Calculated properties

We ran r2SCAN meta-GGA on Y2Hg2In (P4/mbm) (-4.5% biaxial strain in the (100) plane) and found that its electronic DOS in a window of about ±0.2 eV centered on the Fermi energy is 0.645 states/eV per atom, its ΔE vs. the undeformed cell is 32.46 meV/atom and its mean biaxial stress (tension positive) is -4.319 GPa. We ran DFT (PBEsol) on triclinic CuCoCl₃I (P1, #1) and found that its electronic DOS in a window of about ±0.2 eV centered on the Fermi energy is 0.766 states/eV per atom, its near-E_F spin polarization is -71.95 % and its largest local magnetic moment (spin contribution) is 2.457 μB. We ran r2SCAN meta-GGA on hexagonal V₂CrN (P6₃/mmc, #194) (on the lattice of Ti2CrN) (remark: doubtful) and found that its electronic DOS in a window of about ±0.2 eV centered on the Fermi energy is 0.841 states/eV per atom, its near-E_F spin polarization is -13.28 % and its largest local magnetic moment (spin contribution) is 3.371 μB. We ran DFT (PBEsol) on orthorhombic Ti₂VSi₃ (Amm2, #38) (-1% biaxial strain in the (010) plane) and found that its electronic DOS in a window of about ±0.2 eV centered on the Fermi energy is 0.667 states/eV per atom, its ΔE vs. the undeformed cell is 1.947 meV/atom and its mean biaxial stress (tension positive) is -2.274 GPa. When tetragonal SmHfSi (I4/mmm, #139) is calculated with DFT (PBEsol), the electronic DOS in a window of about ±0.2 eV centered on the Fermi energy is 3.714 states/eV per atom, the near-E_F spin polarization is 81.66 % and the largest local magnetic moment (spin contribution) is 5.506 μB. We ran WC on tetragonal Ru₂NiAl₂ (I4mm, #107) and found that its electronic DOS in a window of about ±0.2 eV centered on the Fermi energy is 1.104 states/eV per atom. We ran r2SCAN meta-GGA on tetragonal TaMn₂In (P4/mmm, #123) and found that its electronic DOS in a window of about ±0.2 eV centered on the Fermi energy is 0.430 states/eV per atom, its Fermi velocity averaged over the Fermi surface is 4.885 10⁵ m/s, its near-E_F spin polarization is -23.87 % and its largest local magnetic moment (spin contribution) is 3.368 μB. When rhombohedral LaCu₂Ga (R3̄m, #166) is calculated with r2SCAN meta-GGA, the electronic DOS in a window of about ±0.2 eV centered on the Fermi energy is 0.671 states/eV per atom, the Fermi velocity averaged over the Fermi surface is 4.336 10⁵ m/s and the E − E(P63/mmc) is -3.86 meV/atom. When rhombohedral Sc₃S₂ (R3̄m, #166) is calculated with DFT-LDA, the electronic DOS in a window of about ±0.2 eV centered on the Fermi energy is 0.986 states/eV per atom. When tetragonal Ni₄AgSn₂Sb (I4/mmm, #139) is calculated with SOGGA11, the electronic DOS in a window of about ±0.2 eV centered on the Fermi energy is 0.753 states/eV per atom. We ran PBEsol+SOC on tetragonal TaPdNi₂ (P4/mmm, #123) (on the lattice of TaFeNi2) and found that its electronic DOS in a window of about ±0.2 eV centered on the Fermi energy is 1.375 states/eV per atom and its largest local magnetic moment (spin contribution) is 0.000 μB. When NbCu3 (Fm-3m) is calculated with r2SCAN meta-GGA, the electronic DOS in a window of about ±0.2 eV centered on the Fermi energy is 0.358 states/eV per atom and the Fermi velocity averaged over the Fermi surface is 4.215 10⁵ m/s. When tetragonal CuO (copper monoxide) (P4₂/mmc, #131) (+2.25% biaxial strain in the (110) plane, other dimensions held) is calculated with DFT (PBEsol), the electronic DOS in a window of about ±0.2 eV centered on the Fermi energy is 0.561 states/eV per atom, the Fermi velocity averaged over the Fermi surface is 2.974 10⁵ m/s, the ΔE vs. the undeformed cell is 11.20 meV/atom and the mean biaxial stress (tension positive) is 8.288 GPa. When tetragonal Ti₄Cu₃ (I4/mmm, #139) is calculated with r2SCAN meta-GGA, the electronic DOS in a window of about ±0.2 eV centered on the Fermi energy is 0.585 states/eV per atom. We ran SOGGA on trigonal HfNbCSi (P3̄m1, #164) and found that its electronic DOS in a window of about ±0.2 eV centered on the Fermi energy is 0.347 states/eV per atom. We ran DFT (PBEsol) on monoclinic W₂Mo₃Ni (Cm, #8) and found that its electronic DOS in a window of about ±0.2 eV centered on the Fermi energy is 0.854 states/eV per atom. We ran LAK on rhombohedral Ge₆Si₃C (R3m, #160) (+2.4% biaxial strain in the (0001) plane) and found that its electronic DOS in a window of about ±0.2 eV centered on the Fermi energy is 0.056 states/eV per atom. We ran TASK on orthorhombic Pd₂AgAuZn (Cmcm, #63) and found that its electronic DOS in a window of about ±0.2 eV centered on the Fermi energy is 0.252 states/eV per atom. We ran optPBE-vdW on orthorhombic CePdIn₂ (Cmcm, #63) (remark: doubtful: the average over energy may be far from the value at the Fermi level itself, and can even change the other way) and found that its electronic DOS in a window of about ±0.2 eV centered on the Fermi energy is 2.180 states/eV per atom. When orthorhombic VRhCoPt (Pmmm, #47) is calculated with DFT-LDA, the electronic DOS in a window of about ±0.2 eV centered on the Fermi energy is 0.962 states/eV per atom, the Fermi velocity averaged over the Fermi surface is 2.778 10⁵ m/s and the largest local magnetic moment (spin contribution) is 0.000 μB. When tetragonal AuAg (P4/nmm, #129) is calculated with r2SCAN meta-GGA, the electronic DOS in a window of about ±0.2 eV centered on the Fermi energy is 0.266 states/eV per atom and the E − E(P21/m) is 43.04 meV/atom. We ran WC on cubic ZrPd₂In (Fm3̄m, #225) and found that its electronic DOS in a window of about ±0.2 eV centered on the Fermi energy is 0.664 states/eV per atom, its Fermi velocity averaged over the Fermi surface is 4.106 10⁵ m/s, its Hill-averaged shear modulus G_H is 41.27 GPa, its Young's modulus E in the Hill approximation is 113.8 GPa, its elastic stiffness coefficient c11 is 182.7 GPa and its elastic stiffness coefficient c12 is 142.5 GPa. When Hf3NbC3N (Amm2) (on the lattice of Hf3ZrC3N) is calculated with BEEF-vdW, the electronic DOS in a window of about ±0.2 eV centered on the Fermi energy is 0.291 states/eV per atom. We ran vdW-DF-C09 on cubic TiW₂ (Fd3̄m, #227) and found that its electronic DOS in a window of about ±0.2 eV centered on the Fermi energy is 0.442 states/eV per atom. When monoclinic Sr₃Ga₂As₄ (C2/m, #12) is calculated with r2SCAN meta-GGA, the electronic DOS in a window of about ±0.2 eV centered on the Fermi energy is 0.053 states/eV per atom. When tetragonal Ni₃Au₄ (I4/mmm, #139) (+2.4% uniaxial strain along [100]) is calculated with r2SCAN meta-GGA, the electronic DOS in a window of about ±0.2 eV centered on the Fermi energy is 0.753 states/eV per atom, the near-E_F spin polarization is -30.25 % and the largest local magnetic moment (spin contribution) is 0.642 μB. When monoclinic IrNiCu₂ (C2/m, #12) (-1% biaxial strain in the (100) plane) is calculated with HSE06 hybrid DFT, the electronic DOS in a window of about ±0.2 eV centered on the Fermi energy is 0.337 states/eV per atom, the Fermi velocity averaged over the Fermi surface is 6.240 10⁵ m/s, the ΔE vs. the undeformed cell is 3.838 meV/atom and the mean biaxial stress (tension positive) is -5.077 GPa. When orthorhombic IrB (iridium monoboride) (Cmcm, #63) is calculated with M11-L, the electronic DOS in a window of about ±0.2 eV centered on the Fermi energy is 0.112 states/eV per atom. When hexagonal TaMnGaC (P6̄m2, #187) is calculated with DFT (PBEsol), the electronic DOS in a window of about ±0.2 eV centered on the Fermi energy is 0.631 states/eV per atom, the near-E_F spin polarization is -14.80 % and the largest local magnetic moment (spin contribution) is 0.710 μB. When tetragonal CdRhCo₂C (P4/mmm, #123) is calculated with DFT (PBEsol), the electronic DOS in a window of about ±0.2 eV centered on the Fermi energy is 0.787 states/eV per atom, the near-E_F spin polarization is -64.07 %, the largest local magnetic moment (spin contribution) is 0.534 μB, the MCA energy (positive for easy-axis anisotropy) is -0.035 meV/atom, the uniaxial magnetocrystalline anisotropy constant K_u (positive for easy axis) is -0.484 MJ/m³ and the orbital moment m_orb of the most strongly magnetic element is 0.002 μB. When tetragonal HfVCoSi₂ (I4̄m2, #119) is calculated with DFT-LDA, the electronic DOS in a window of about ±0.2 eV centered on the Fermi energy is 1.196 states/eV per atom and the largest local magnetic moment (spin contribution) is 0.000 μB. When Sc4Ag2MgAl (R-3m) is calculated with OFR2, the electronic DOS in a window of about ±0.2 eV centered on the Fermi energy is 0.906 states/eV per atom.